monoclinic Sn3ZrS4Se4 (space group C2/m), I substitutional on S (IS) (next to 2 Sn and 1 Zr), 1-in-8 replacement
functional: PBEsol
density of states within about 0.4 eV of the Fermi level: 0.208 states/eV per atom

tetragonal Al4Ir2Ru5CoTi4 (space group I4mm), distant dopant pair
functional: rMS-RPBEl
density of states within about 0.4 eV of the Fermi level: 0.251 states/eV per atom

AuIn2 (space group Fm-3m), Y substituting for Au, 1 in 8
functional: MS0
remark: doubtful
density of states within about 0.4 eV of the Fermi level: 0.334 states/eV per atom

Ni8Au (space group I4/mmm)
functional: HISS
density of states within about 0.4 eV of the Fermi level: 0.239 states/eV per atom
spin polarisation near the Fermi level: -9.03 %
largest spin moment on one atom: 0.977 μB

orthorhombic Sn2In6Ag3Au5 (space group Pmm2), neutral In-on-Ag antisite (InAg) (site 3 of 3), 32-site supercell
functional: PBEsol
density of states within about 0.4 eV of the Fermi level: 0.308 states/eV per atom

tetragonal HfYGe (space group P4/nmm), neutral missing Y atom (VY), 24-site supercell
functional: PBEsol
density of states within about 0.4 eV of the Fermi level: 0.867 states/eV per atom

FeCo2 (space group R3m), Mn substituting for Co (16-fold site), 1 in 16
functional: vdW-DF-cx
density of states within about 0.4 eV of the Fermi level: 1.169 states/eV per atom
spin polarisation near the Fermi level: -40.80 %
net spin moment of the cell: 44.23 μB
largest spin moment on one atom: 3.198 μB

GaB3N2P2 (space group Cm)
functional: LDA
density of states within about 0.4 eV of the Fermi level: 0.101 states/eV per atom

monoclinic Sn3Si2C (space group Cm)
functional: LDA
density of states within about 0.4 eV of the Fermi level: 0.420 states/eV per atom

Sr2Pd4Zn5 (space group Fmmm), In substituting for Zn (site 3 of 3), 1 in 15
functional: r²SCAN+rVV10
density of states within about 0.4 eV of the Fermi level: 0.351 states/eV per atom

Ag6Zn6Sn (space group C2/m), neutral Ag vacancy (site 3 of 3), 26-atom cell
functional: r²SCAN
density of states within about 0.4 eV of the Fermi level: 0.264 states/eV per atom

permingeatite (Cu3SbSe4), Na substitutional on Sb (NaSb), 1-in-4 replacement
functional: r²SCAN+D3(BJ)-ATM
density of states within about 0.4 eV of the Fermi level: 0.502 states/eV per atom

cubic SnNiRhHf (space group F-43m), neutral Ni-on-Sn antisite (NiSn), 32-site supercell
functional: HSE06
density of states within about 0.4 eV of the Fermi level: 0.476 states/eV per atom

orthorhombic Al7Cu3Ni4 (space group Amm2), Cd substitutional on Cu (CdCu) (site 2 of 3), Cd doping level: 8.33%
functional: r²SCAN+rVV10
density of states within about 0.4 eV of the Fermi level: 0.269 states/eV per atom

tetragonal AlCo2Mn (space group P4/mmm), neutral Co-on-Al antisite (CoAl), 32-site supercell
functional: HSE06
remark: doubtful: the cells may be in different spin or electronic states, so their differences needn't come from the stated change
density of states within about 0.4 eV of the Fermi level: 0.290 states/eV per atom
spin polarisation near the Fermi level: -4.71 %
net spin moment of the cell: 51.89 μB
largest spin moment on one atom: 3.614 μB

monoclinic Nb2AlC (space group Cm)
functional: LDA
remark: doubtful: the average over energy may be far from the value at the Fermi level itself, and can even change the other way
density of states within about 0.4 eV of the Fermi level: 0.355 states/eV per atom